Q: What does PBE0@PBE give for a (0 1 0)-oriented surface of monoclinic InGaAl2N4 [Cm, #8] (6.5 Å film)?
A: The ionization potential is 6.81 eV.

Task: estimate the PBEsol+D3(BJ) result for a (1 1 0)-oriented surface of tetragonal SiS2 [I-42d, #122] (12.0 Å film).
Answer: ionization potential 6.77 eV

Task: estimate the LDA result for the (110) surface of Na2Te [Fm-3m] (15.5 Å film).
Answer: ionization potential 4.88 eV

Task: estimate the r²SCAN result for a (1 1 0)-oriented surface of chalcopyrite MgGeAs2 (4.2 Å film).
Answer: ionization potential 5.61 eV

Q: What does HSE06@PBE give for a (1 0 0)-oriented surface of tetragonal LiBeAs [P4/nmm, #129] (5.6 Å film)?
A: The ionization potential is 4.60 eV.

Q: What does PBEsol give for the (11-20) surface of Pb2SSe [R-3m] (8.5 Å film)?
A: The ionization potential is 4.67 eV.

Task: estimate the HSE06@PBE result for a (11-20)-oriented surface of rhombohedral ordered Ga0.5Al0.5P [R3m, #160] (7.8 Å film).
Answer: ionization potential 6.01 eV

Q: What does PBEsol give for a (10-10) film of CdSe (about 15 Å thick, with S for the outermost Se)?
A: The ionization potential is 5.79 eV.

Task: estimate the HSE06@PBE result for a neutral W vacancy in a sheet of WS2 (36-atom cell).
Answer: ionization potential 6.11 eV

Task: estimate the PBE result for the (110) surface of stishovite (SiO2) [P42/mnm] (12.0 Å film).
Answer: ionization potential 7.97 eV
As measured, SiO2 (amorphous) has an ionisation energy of 9.4 eV.

Task: estimate the vdW-DF-cx result for a (11-20)-oriented surface of delafossite AgInO2 (8.2 Å film).
Answer: ionization potential 5.08 eV

Q: What does PBE give for a (10-10)-oriented surface of 2H-SiC (21.4 Å film, hydrogen-capped)?
A: The ionization potential is 4.92 eV.

Q: What does HSEsol give for a sheet of rhombohedral ScFeCl6 [R3, #146] (1 layer)?
A: The ionization potential is 8.83 eV.

Task: estimate the PBE+D3(BJ) result for a (1 0 0)-oriented surface of monoclinic GaAl2N2As [P21, #4] (15.5 Å film).
Answer: ionization potential 5.38 eV

Task: estimate the r²SCAN result for the (001) surface of rock-salt PbTe [Fm-3m] (9.6 Å film).
Answer: ionization potential 4.56 eV
Measurements on PbTe (Fm-3m) find an ionisation energy of 5 eV (sum of gap and electron affinity).

Task: estimate the LDA result for a (1 0 0)-oriented surface of tetragonal Ga3Al2As3Sb2 [I-4m2, #119] (8.4 Å film).
Answer: ionization potential 4.88 eV